DFT results

diamond-cubic Ge [Fd-3m], vacancy of Ge next to interstitial F, at the measured lattice, charge -1, C1 but nearly Cs symmetry, atom: the defect's F, with 1 Ge as neighbours by r2SCAN meta-GGA (remark: the ground state's spin is unsure; a nearby empty level may soften the modes too much; another spin is lower in r2SCAN) => highest single-atom vibrational wavenumber with all other atoms frozen 518 cm-1, Einstein wavenumber along the intermediate principal axis (all other atoms fixed) 112 cm-1, lowest vibrational wavenumber from the single-atom partial Hessian (all other atoms frozen) 103 cm-1
TaC [Fm-3m], dissolved Fe, rich limits set by the pure elements or spontaneous vacancies, ignoring other compounds by r2SCAN meta-GGA (remark: not checked against measurements) => equilibrium activation energy for diffusion by the interstitial mechanism, relative to its most stable site (Ta-rich limit) 5.78 eV, equilibrium activation energy for diffusion by the interstitial mechanism, relative to its most stable site (C-rich limit) 6.41 eV
a free-standing (100) film of 6 cation layers cut from polar orthorhombic (Pca21) ZrO2, polar axis c, with 1 × (3 O replaced by 2 N) on each face per 26 Å² cell by r2SCAN+rVV10 (remark: not checked against measurements) => cation sublattice layer spacing L1–L2 (L1 at the surface, both faces averaged) 2.486 Å, cation sublattice layer spacing L2–L3 (L1 at the surface, both faces averaged) 2.606 Å, cation sublattice layer spacing L3–L4 (L1 at the surface, both faces averaged) 2.642 Å
Al-Sc compound Al3Sc [Pm-3m], random distribution of Nb on the Sc sublattice, 12.0 defects per 100 lattice sites, i.e. 48% of the Sc sublattice, static lattice, directionally averaged by PBEsol + Kubo-Greenwood => residual resistivity ρ0 43.0 uOhm cm, concentration-normalised residual resistivity of the defects 3.6 μΩ cm per % of sites
Int-1 of the acidic (H3O⁺) hydrolysis of Si–O in the SiO2 model cluster Si(OSiH3)F2–OSiH3 (aqueous), 2 further explicit waters, etchant at 1 mol/L, associative path; at this point: adduct by B3LYP-D4/C-PCM => Si–O distance to the leaving group 1.667 Å
freestanding (101)-oriented Hf0.5Zr0.5O2 thin film 8 cation layers thick, cut from the ferroelectric orthorhombic Pca2_1 phase, c as the polar axis, Hf and Zr alternating plane by plane, 1 O removed from each face of the 37 Å² slab cell with 2 Cl added for each one by r2SCAN+rVV10 (remark: not checked against measurements; it may have no barrier to the lower form; only metastable; the k-mesh can miss a band edge) => ionization potential (IP) on the positive-polarization side 6.57 eV, ionization energy (IE) at the face with negative polarization charge 8.36 eV, χ (P⁺ surface) 3.77 eV, electron affinity of the negative polar surface 5.56 eV, computed Eg (counting any surface states) 2.80 eV
Cd adatom on a free-standing GaS monolayer containing a single top-layer S vacancy, transition state for permeation through the layer by r2SCAN+rVV10 => out-of-plane position relative to the sheet centre plane -3.82 Å, Bader partial charge of cadmium 0.80 e, Hirshfeld magnetic moment of Cd 0.27 μB, total magnetic moment 0.0 μB, shortest Cd-S distance 2.45 Å, energy cost of deforming the sheet 2.75 eV
AlN(10-10), with one NH2 on each top Al and one H on each top N, Al atom (bonded to 3 Cl, and to 2 N of the surface) of intact adsorbed AlCl3, coverage 1.08 per nm² by PBEsol ΔSCF on r2SCAN+rVV10 geometries (remark: its lab check passed, but had no case like this) => ΔBE(Al 2p3/2) vs. the substrate peak 0.96 eV
reaction Al(CH3CH(CH2)CH3)3(g) + Ru(EtCp)2(g) → RuAl(s) + 7/4 EtCpH(g) + 3 CH3C(CH2)CH3(g) + 7/8 C2H4(g), EtCpH: 1-ethylcyclopentadiene by RPBE//rev-vdW-DF2 (remark: this method missed its lab check, putting depositions too far uphill) => electronic reaction energy ΔEr 0.15 eV, reaction free energy at 200 °C with each gas at 1 bar -3.08 eV, reaction free energy at 300 °C with each gas at 1 bar -3.69 eV, reaction free energy at 400 °C with each gas at 1 bar -4.31 eV
Si vacancy near the HfSiO4/Si(001) interface, on the Si side, 8.6 Å from interface 1 (HfSiO4 on the top (001) face of Si), site with 4 Si nearest neighbors by TASK (remark: one site in one model; one charge is only metastable; the same calculation in HSE06 missed its lab check) => energy of the +1/0 charge transition level above the valence-band maximum of silicon -0.19 eV
Co [Fm-3m], S–vacancy complex, ferromagnetic phase by r2SCAN on rescaled RPBE geometries (remark: not checked against measurements; it has a very soft mode at the vacancy, so its vibrations are rough; this functional tends to overestimate metals' moments) => log₁₀ cv for 50% S trapping at 100 °C (cv in vacancies per host atom) -50.9, log₁₀ cv for 50% S trapping at 400 °C (cv in vacancies per host atom) -29.4, log₁₀ cv for 50% S trapping at 800 °C (cv in vacancies per host atom) -19.5
free-standing h-BN monolayer with one N vacancy and one F atom on its surface, the relaxed defect's faces differ, one named the top side by HSE06-D3(BJ) on r2SCAN+rVV10 geometries (remark: barely checked against measurements) => atomic binding energy at the strongest binding site (free-atom reference, exothermic positive) 6.59 eV, relative energy at the most stable site, ½ F2 reference -5.83 eV, change in adsorption energy from the pristine sheet to the deepest site, negative if more strongly bound -5.50 eV
reaction PtCl2(CO)2* → PtCl2(CO)* + CO* on Si-terminated PtSi(011) (axes b < a < c) precovered with 2.5 H per nm², 1.58 nm² surface supercell by rev-vdW-DF2 (remark: a lower path, on which other bonds change too, may exist) => breaking Pt-C bond distance at the TS 2.81 Å, TS imaginary mode frequency with a frozen slab (absolute value) 50 cm-1, net atomic Bader charges summed over the adsorbate in the transition state -1.49 e, change in forward activation energy on including zero-point energy -0.04 eV
PF3-precovered Rh(111) (3.0 PF3 per nm²) with adsorbed OH, 1.01 nm² surface supercell by optB88-vdW//rev-vdW-DF2 (remark: the same calculation in rev-vdW-DF2 missed its lab check on clean surfaces) => formation energy referenced to gas-phase H2O and H2 -0.07 eV, change in adsorption energy relative to the clean surface (positive = weaker binding) -0.02 eV
Ta substituting for Al at the Σ5 (310)[001] symmetric tilt grain boundary in CsCl-type RhAl, one solute atom per 0.84 nm² by RPBE (remark: not checked against measurements) => free-surface minus interface segregation energy per solute atom (Rice-Wang, negative = embrittling), with the most stable site on either fracture surface -0.06 eV
hydroxylated α-Al2O3(1-102), with 4.1 terminal OH and 4.1 bridging OH per nm², band of the symmetric C-H stretch of CH3 bonded to Si (3 modes per cell) at the reacting site after the step O-H* + SiMe3(NMe2) → O-SiMe3* + HNMe2, 1.2 nm² cell by rev-vdW-DF2 (remark: the product may have lower forms) => mean length of the bonds involved in the stretch 1.104 Å